DFT results

Compound; Case; Functional; Remark; Result; experiment
L12 In3Y; -3% biaxial strain parallel to (001); r²SCAN; doubtful; mean magnitude of the group velocity on the Fermi surface 6.981 10⁵ m/s; -
ZB GaAs; at a pressure of 2 GPa; GGA-PBEsol; -; "directionally averaged lattice thermal conductivity κL at room temperature 41.34 W/mK; Tr(κL)/3 at room temperature with zero isotopic mass variance 42.32 W/mK"; GaAs (F-43m) at ambient pressure: thermal conductivity 46 W/(m K) (typical value)